Calculated properties

The B-O pair (B(N)–O(N)) in h-BN in P6_3/mmc, no. 194 (at the measured lattice, charge 0, spin 1/2, about C1 symmetry, nucleus: B with 2 N at 1.44 to 1.46 Å and 1 B at 1.57 Å, 1.57 Å from the atom with the most spin) was studied in r2SCAN on HSE06 geometries (remark: in a test radical the isotropic part was over 25% off the all-electron value), where its a_iso(¹¹B) equals -14.7 MHz and its b(¹¹B) (A∥ = a + 2b) equals 4.28 MHz.